Computed values

DFT (PBEsol) run on GaAlO3(0001) surface [R-3, No. 148], 4.4 Å thick film finished: average nearest-neighbor distance ⟨dNN⟩ = 1.807 Å, geometric slab thickness excluding atomic radii = 2.760 Å, minimum interatomic distance = 1.785 Å
DFT (PBEsol) run on Mo3TlTe3(0001) surface [P63/m, No. 176], 11.4 Å thick film finished: average nearest-neighbor distance ⟨dNN⟩ = 2.786 Å, geometric slab thickness excluding atomic radii = 9.310 Å, minimum interatomic distance = 2.458 Å
DFT (PBEsol) run on In4AlP3As2 [R3m], (11-20) surface, 6.2 Å film finished: average nearest-neighbor distance ⟨dNN⟩ = 2.495 Å, geometric slab thickness excluding atomic radii = 4.875 Å, minimum interatomic distance = 2.319 Å
DFT (PBEsol) run on rutile GeO2(100) surface, 4.4 Å thick film finished: average nearest-neighbor distance ⟨dNN⟩ = 1.821 Å, geometric slab thickness excluding atomic radii = 4.108 Å, minimum interatomic distance = 1.819 Å
DFT (PBE) run on zinc-blende InP(110) surface, 16.8 Å thick film finished: average nearest-neighbor distance ⟨dNN⟩ = 2.560 Å, geometric slab thickness excluding atomic radii = 15.20 Å, minimum interatomic distance = 2.536 Å
DFT (PBEsol) run on Ge4Si3C(010) surface [Cm, No. 8], 9.4 Å thick film finished: average nearest-neighbor distance ⟨dNN⟩ = 2.166 Å, geometric slab thickness excluding atomic radii = 8.454 Å, minimum interatomic distance = 1.804 Å
DFT (r2SCAN) run on MgTiO3(001) surface [C2/m, No. 12], 6.4 Å thick film finished: average nearest-neighbor distance ⟨dNN⟩ = 1.908 Å, geometric slab thickness excluding atomic radii = 4.230 Å, minimum interatomic distance = 1.792 Å
DFT (PBE) run on TiNbO4(100) surface [Cmmm, No. 65], 10.0 Å thick film finished: average nearest-neighbor distance ⟨dNN⟩ = 1.932 Å, geometric slab thickness excluding atomic radii = 9.187 Å, minimum interatomic distance = 1.831 Å
PBE+D3(BJ) run on In2SeS [P-3m1, No. 164], nanosheet, number of layers: 3 finished: average nearest-neighbor distance ⟨dNN⟩ = 2.593 Å, distance between the outermost atomic planes = 21.72 Å, mean interlayer d-spacing = 8.224 Å
DFT (PBEsol) run on HfTiN(100) surface [Cmmm, No. 65], 13.9 Å thick film finished: average nearest-neighbor distance ⟨dNN⟩ = 2.108 Å, geometric slab thickness excluding atomic radii = 12.93 Å, minimum interatomic distance = 1.999 Å
DFT (PBEsol) run on BaNbMnAs2(100) surface [I-4m2, No. 119], 4.0 Å thick film finished: average nearest-neighbor distance ⟨dNN⟩ = 2.603 Å, geometric slab thickness excluding atomic radii = 3.309 Å, minimum interatomic distance = 2.408 Å
DFT (PBE) run on HfTiC2(10-10) surface [R-3m, No. 166], 5.5 Å thick film finished: average nearest-neighbor distance ⟨dNN⟩ = 2.045 Å, geometric slab thickness excluding atomic radii = 4.315 Å, minimum interatomic distance = 1.961 Å
DFT (PBEsol) run on Cd2SeTe(11-20) surface [R3m, No. 160], 11.1 Å thick film finished: average nearest-neighbor distance ⟨dNN⟩ = 2.641 Å, geometric slab thickness excluding atomic radii = 9.595 Å, minimum interatomic distance = 2.566 Å
DFT (PBE) run on tetragonal Pt2Si(100) surface, 9.9 Å thick film finished: average nearest-neighbor distance ⟨dNN⟩ = 2.461 Å, geometric slab thickness excluding atomic radii = 8.031 Å, minimum interatomic distance = 2.428 Å
DFT (PBEsol) run on Ti3NbCN3 [R3m], (11-20) surface, 6.0 Å film finished: average nearest-neighbor distance ⟨dNN⟩ = 2.011 Å, geometric slab thickness excluding atomic radii = 4.673 Å, minimum interatomic distance = 1.945 Å
DFT (PBE) run on Rh2S3, (0001) slab, ≈8 Å thick, Rh → Al substitution at the outermost Rh sites finished: average nearest-neighbor distance ⟨dNN⟩ = 2.331 Å, distance between the outermost atomic planes = 5.370 Å, dNN between a substituted site and the rest of the film = 2.295 Å
DFT (PBEsol) run on Sc2GaN3(001) surface [I4/mmm, No. 139], 13.2 Å thick film finished: average nearest-neighbor distance ⟨dNN⟩ = 2.117 Å, geometric slab thickness excluding atomic radii = 10.80 Å, minimum interatomic distance = 2.087 Å
DFT (PBEsol) run on LiF, (001) slab, ≈10 Å thick, Li → Na substitution at the outermost Li sites finished: average nearest-neighbor distance ⟨dNN⟩ = 2.002 Å, distance between the outermost atomic planes = 8.640 Å, dNN between a substituted site and the rest of the film = 2.002 Å
DFT (PBE) run on InGa2AlAs4(11-20) surface [R3m, No. 160], 6.2 Å thick film finished: average nearest-neighbor distance ⟨dNN⟩ = 2.499 Å, geometric slab thickness excluding atomic radii = 4.931 Å, minimum interatomic distance = 2.452 Å
PBE+D3(BJ) run on In6TeSSe4 [Cm, No. 8], nanosheet, number of layers: 2 finished: average nearest-neighbor distance ⟨dNN⟩ = 2.679 Å, distance between the outermost atomic planes = 25.54 Å, mean interlayer d-spacing = 13.33 Å
DFT (PBE) run on Pb4C3Ge [P3m1], (11-20) surface, 9.8 Å film finished: average nearest-neighbor distance ⟨dNN⟩ = 2.325 Å, geometric slab thickness excluding atomic radii = 9.574 Å, minimum interatomic distance = 2.198 Å
PBE+D3(BJ) run on NbWMoS6 [Cm, No. 8], nanosheet, 1L finished: average nearest-neighbor distance ⟨dNN⟩ = 2.415 Å, distance between the outermost atomic planes = 3.149 Å, unit-cell parameter a = 3.220 Å, unit-cell parameter b = 16.74 Å
DFT (PBE) run on NbWSi4(100) surface [C2/m, No. 12], 8.0 Å thick film finished: average nearest-neighbor distance ⟨dNN⟩ = 2.566 Å, geometric slab thickness excluding atomic radii = 6.418 Å, minimum interatomic distance = 2.545 Å
DFT (PBEsol) run on W2MoSi6(001) surface [C222, No. 21], 6.6 Å thick film finished: average nearest-neighbor distance ⟨dNN⟩ = 2.518 Å, geometric slab thickness excluding atomic radii = 4.527 Å, minimum interatomic distance = 2.443 Å
DFT (PBEsol) run on MgCdZn2O4(010) surface [Amm2, No. 38], 3.9 Å thick film finished: average nearest-neighbor distance ⟨dNN⟩ = 1.941 Å, geometric slab thickness excluding atomic radii = 2.806 Å, minimum interatomic distance = 1.916 Å
DFT (PBEsol) run on TiAs2(010) surface [Pnnm, No. 58], 3.3 Å thick film finished: average nearest-neighbor distance ⟨dNN⟩ = 2.445 Å, geometric slab thickness excluding atomic radii = 2.484 Å, minimum interatomic distance = 2.337 Å
DFT (PBEsol) run on AuAg6(11-20) surface [R-3, No. 148], 3.8 Å thick film finished: average nearest-neighbor distance ⟨dNN⟩ = 2.749 Å, geometric slab thickness excluding atomic radii = 2.968 Å, minimum interatomic distance = 2.728 Å
DFT (PBEsol) run on TaNbP2 [Imm2], (010) surface, 8.3 Å film finished: average nearest-neighbor distance ⟨dNN⟩ = 2.456 Å, geometric slab thickness excluding atomic radii = 6.629 Å, minimum interatomic distance = 2.367 Å
DFT (r2SCAN) run on Ag(11-20) surface [R-3m, No. 166], 7.2 Å thick film finished: average nearest-neighbor distance ⟨dNN⟩ = 2.813 Å, geometric slab thickness excluding atomic radii = 5.623 Å, minimum interatomic distance = 2.800 Å
PBE+D3(BJ) run on TiSnSe4 [C2/m, No. 12], nanosheet, number of layers: 2 finished: average nearest-neighbor distance ⟨dNN⟩ = 2.591 Å, distance between the outermost atomic planes = 9.210 Å, mean interlayer d-spacing = 6.004 Å
DFT (PBEsol) run on rock-salt PbTe(001) surface [Fm-3m, No. 225], 6.4 Å thick film finished: average nearest-neighbor distance ⟨dNN⟩ = 2.991 Å, geometric slab thickness excluding atomic radii = 3.310 Å, minimum interatomic distance = 2.991 Å
DFT (PBEsol) run on K2Sb2HfS6(10-10) surface [P-3, No. 147], 11.7 Å thick film finished: average nearest-neighbor distance ⟨dNN⟩ = 2.590 Å, geometric slab thickness excluding atomic radii = 10.07 Å, minimum interatomic distance = 2.391 Å